harmonic transition-state theory on r2SCAN+rVV10//rev-vdW-DF2 gives the CHC(O)CHCO + O → CC(O)CHCO + OH reaction with all species adsorbed on Rh(100) (remark: the same calculation in rev-vdW-DF2 missed its lab check on barriers) a log10 of the forward rate constant in s⁻¹ (200 °C, per site at unit coverages) of 2.4, a log10 of the forward rate constant in s⁻¹ (300 °C, per site at unit coverages) of 4.2, a log10 of the forward rate constant in s⁻¹ (400 °C, per site at unit coverages) of 5.4 and a log10 of the backward rate constant in s⁻¹ (300 °C, per site at unit coverages) of 4.1.